Computed values

Mg30CrVO32 (P4/mmm); r2SCAN+U; nearest neighbours (Mg–O) 2.03 Å; nearest neighbours (Cr–O) 2.05 Å; nearest neighbours (V–O) 2.14 Å
Sr3Zn4Al2 (C2/m); r2SCAN; field gradient Vzz (Al) 1.92 ×10²¹ V/m²; field gradient's asymmetry (Al) 0.97; quadrupole coupling size (Al) 6.80 MHz; highest NQR line (Al) 1.81 MHz
CaZn3Ga2 (C2/m); r2SCAN; plasma frequency 4.66 eV; rms Fermi velocity 7.27 ×10⁵ m/s; resistivity times mean free path 17.9 ×10⁻¹⁶ Ω m²; lowest plasma frequency 3.23 eV; highest plasma frequency 5.89 eV; resistivity times mean free path along best axis 11.9 ×10⁻¹⁶ Ω m²
SrAgRu2O8 (C2/m); r2SCAN; field gradient Vzz (Ru) 1.67 ×10²¹ V/m²; field gradient's asymmetry (Ru) 0.35; quadrupole coupling size (Ru) 18.6 MHz; highest NQR line (Ru) 5.46 MHz